First-principles data

CdSn0.35Si0.65As2 (I-42d), random alloy by hybrid DFT (HSE06) => theoretical energy band gap 1.03 eV
CuIn0.25B0.75Se2 (I-42d), random mixed crystal by hybrid DFT (HSE06) => theoretical energy band gap 2.11 eV
Al3.5Ni0.5C3 (R-3m), random mixed crystal by hybrid DFT (HSE06) => theoretical energy band gap 0.89 eV
tetragonal CaAu2O4 (I4_1/a) by DFT (r2SCAN) => theoretical energy band gap 2.04 eV
MgTi0.875Ge0.125O3 (R-3), random alloy by hybrid DFT (HSE06) => theoretical energy band gap 5.28 eV
CaV0.75Sc1.25O4 (P2_1/c), random mixed crystal by hybrid DFT (HSE06) => theoretical energy band gap 2.95 eV
In0.208Sc1.792O3 (Ia-3), random mixed crystal by hybrid DFT (HSE06) => theoretical energy band gap 5.63 eV
rhombohedral Ta2Mo2O11 (R-3m) by r2SCAN+rVV10 => theoretical energy band gap 3.10 eV
monoclinic BaAs2 (Pc) by r2SCAN+rVV10 => theoretical energy band gap 0.52 eV
CaFeO3 (Pnma) by r2SCAN+U => theoretical energy band gap 0.00 eV
trigonal Ba3Sr2Au4Zn2 (P-3m1) by r2SCAN+rVV10 => theoretical energy band gap 0.00 eV
Ag0.467Cu1.533ZnSnS4 (I-42m), random alloy by hybrid DFT (HSE06) => theoretical energy band gap 1.13 eV